First-principles data

crystal, system, theory, remark, bond length Cl-Mo [Å], height above the adsorbate-free surface's top heavy atom [Å]
bare Al(111), "Cl atom (bonded to Mo) of intact adsorbed MoCl5, coverage 0.91 per nm²", r²SCAN+rVV10, may be in another magnetic state, 2.33, 4.9
structurally distorted (100)-oriented cubic TaN with a bare surface, "Cl atom (in ClMoO2; bonded to Mo) of the adsorbed product of the step MoO2Cl2 → MoO2Cl* + Cl*, adsorbed at a surface density of 0.65 × 10¹⁴ per cm²", r²SCAN+rVV10, "the thin slab distorts; the surface is metastable, as it has a lower form; the program warned about the relaxation's electronic state; the product may have lower forms", 2.27, 3.5